GGA-PBEsol predicts that Bi3As5Te6 (Pm) has a mean distance from Bi to its 3 nearest neighbours of 2.899 Å and a mean distance from As to its 3 nearest neighbours of 2.824 Å.